The N–vacancy complex (N$_{\mathrm{P}}$–V$_{\mathrm{P}}$) in zinc-blende indium monophosphide (charge 0, spin 1/2, about C1 symmetry, nucleus: P with 4 In at 2.54 to 2.58 Å, 6.64 Å from the atom with the most spin) was studied in HSE06 hybrid DFT (remark: this charge is never the stable one; the isotropic part lacks core polarization), where its principal ³¹P hyperfine value (smallest in size) equals 62.0 MHz, its principal ³¹P hyperfine value (middle in size) equals 63.1 MHz and its principal ³¹P hyperfine value (largest in size) equals 84.1 MHz.